First-principles data

Calculations on Fe2Ir [C2/m] with r2SCAN yield a calculated band gap of 0.00 eV.
Calculations on a neutral O vacancy (next to 2 Ru) in Sr3TiRuO7 [I4mm] (48-atom cell) with HSE06 (remark: doubtful: the cells may differ in a second way, such as a distortion that only some of them made, so their differences needn't come from the stated change) yield a density of states within about 0.4 eV of the Fermi level of 0.014 states/eV per atom.
With r2SCAN, we obtain for the (110) surface plane of tetragonal TiPd [#123] (t_film = 15.8 Å) a calculated band gap of 0.00 eV.
Calculations on the (100) surface plane of tetragonal LaRhSn3 [#107] (t_film = 4.7 Å) with r2SCAN yield a mean distance to the nearest neighbour of 2.760 Å, a distance between the film's outermost nuclei of 3.647 Å and a shortest distance between two atoms of 2.620 Å.
Calculations on orthorhombic Y2InN [#63] with r2SCAN yield a volume of 20.5 Å³/atom.
Calculations on hexagonal VCo3Ni3 [#176] with SevenNet-l3i5 (machine-learned potential) yield a shear modulus (Hill average) of 61.15 GPa, a Young's modulus (Hill average) of 166.2 GPa, an elastic constant C11 of 293.4 GPa, an elastic constant C12 of 167.7 GPa, an elastic constant C13 of 130.2 GPa and an elastic constant C33 of 324.7 GPa.
With rev-vdW-DF2, we obtain for monoclinic Hf2ZrTiPt4S16 [#12] a formation energy of -0.99 eV/atom.
With rVV10, we obtain for trigonal Hf2Ti2SSe7 [#156] (remark: doubtful: the average over energy may be far from the value at the Fermi level itself, and can even change the other way) a density of states within about 0.4 eV of the Fermi level of 0.289 states/eV per atom.
With PET-MAD-S 1.6 (machine-learned potential), we obtain for orthorhombic Ca4ZnCu5Al2 [#38] a volume of 18.4 Å³/atom.
Calculations on a K atom occupying a La lattice site (KLa) in tetragonal LaNiO2 [#123] (1/8 substitution) with r2SCAN+rVV10 (remark: doubtful) yield a spin polarisation near the Fermi level of 12.73 %.
With r2SCAN+SOC, we obtain for Mg4Pd2GaAl [P-6m2] a calculated band gap of 0.00 eV.
With PBEsol, we obtain for a neutral Sc monovacancy (VSc) (14-fold site) in tetragonal Sc3RuAg2 [#123] (simulation box of 24 atoms) a density of states within about 0.4 eV of the Fermi level of 0.629 states/eV per atom.
With PET-OMat-S (machine-learned potential), we obtain for tetragonal DyNiSb2 [#129] a formation energy of -0.67 eV/atom.
Calculations on Fe4Si3Ge [Im-3m] with LDA (remark: doubtful) yield a density of states within about 0.4 eV of the Fermi level of 0.492 states/eV per atom.
Calculations on a Nb atom occupying a Fe lattice site (NbFe) in L12-ordered Fe3Pt (1/24 substitution) with HSE06 (remark: doubtful: the cell isn't fully relaxed) yield a density of states within about 0.4 eV of the Fermi level of 0.422 states/eV per atom, a spin polarisation near the Fermi level of -46.90 %, a net spin moment of the cell of 73.11 μB and a largest spin moment on one atom of 3.407 μB.
Calculations on a neutral Mn vacancy in MnF2 [Pbcn] (24-atom cell) with r2SCAN yield a net spin moment of the cell of 3 μB and a largest spin moment on one atom of 4.378 μB.
With PBEsol, we obtain for the (110) surface of NaAlF4 [Cmcm] (3.5 Å film) an ionization potential of 8.24 eV.
With PBEsol+DMFT, we obtain for trigonal MoAlN2 [#156] a largest lasting moment of a d shell in the paramagnet of 0.290 μB, a largest instantaneous moment of a d shell of 1.788 μB and a mass enhancement of the quasiparticles of 1.178.
Calculations on Zn substituting for B (site 2 of 2) in BS2 [P21/c] (1 in 8) with PBEsol+D3 yield a calculated widest gap near the Fermi level of 1.960 eV and a calculated gap between filled and empty levels of 0.033 eV.
Calculations on the (110) surface plane of CsCl-type OsAl (t_film = 6.4 Å) with LDA yield a surface energy of 2.80 J/m2.
With DD-r2SCANH, we obtain for a K atom occupying a Ta lattice site (KTa) in M-type GdTaO4 [#15] (1/8 substitution) a calculated widest gap near the Fermi level of 3.296 eV, a calculated gap between filled and empty levels of 2.914 eV, a net spin moment of the cell of 52 μB and a largest spin moment on one atom of 6.953 μB.
With r2SCAN, we obtain for a neutral native Se interstitial (Se_i) in tetragonal Co4AgSe8 [#119] (vs. pure elements, 26 atoms/cell) a formation energy of 0.78 eV.
Calculations on a (101) film of LaPd4In2 (thickness t ≈ 9 Å (ordered-cell indices)) with r2SCAN yield a work function of 4.42 eV.
With r2SCAN+D4, we obtain for the (110) surface plane of monoclinic Rb2CdZn2O4 [#12] (t_film = 13.1 Å) (remark: doubtful: the reference from which the result counts may be unsound) a surface energy of 0.64 J/m2.
Calculations on Cu3AgGe4P4S4 [R3m] with PET-MAD-S 1.6 (machine-learned potential) yield a volume of 19.5 Å³/atom.
With r2SCAN, we obtain for trigonal TlMnSbI6 [#149] a calculated widest gap near the Fermi level of 2.159 eV and a calculated gap between filled and empty levels of 2.159 eV.
Calculations on a neutral Mg monovacancy (VMg) in tetragonal Mg2Sc3Ag [#123] (vs. pure elements, 24 atoms/cell) with HSE06 (remark: doubtful: it includes the strain energy of another functional's geometry) yield a formation energy of 1.84 eV.
Calculations on orthorhombic La2Se3S [#44] with GW (G0W0 from HSE06) yield a calculated band gap of 2.27 eV.
Calculations on a Rh atom occupying a vanadium lattice site (Rh_V) in high-pressure delta-V2O5 (1/8 substitution) with SCAN+rVV10 yield a net spin moment of the cell of 2 μB and a largest spin moment on one atom of 0.821 μB.
Calculations on an Al atom occupying a Mg lattice site (AlMg) in monoclinic BaMgSiS4 [#11] (1/4 substitution) with MACE-MPA-0 (machine-learned potential) yield a substitution energy of 1.45 eV.
Calculations on the (110) surface of Zr3ZnIn2 [P4/mmm] (6.5 Å film) with LDA yield a work function of 4.06 eV.
With r2SCAN+rVV10, we obtain for cubic PdAuIn2 [#225] a density of states within about 0.2 eV of the Fermi level of 0.231 states/eV per atom and a mean Fermi velocity of 12.25 10⁵ m/s.